[WC] GaReSi [P4/nmm], (110)-oriented surface, 11.2 Å thick layer: work function = 4.4 eV
[r2SCAN] TaAu3Se4 [P-43m]: calculated band gap = 0.6 eV
[PBEsol] Ta4Mo3 [I4/mmm], Zr substituting for Ta (14-fold site), 1 in 20: substitution energy = 0.6 eV
[HSEsol] SnAg4Au, thin (010)-oriented layer, approximately 9 Å thick, indexed in the ordered unit cell, with Sb on the outermost Sn sites: work function = 4.5 eV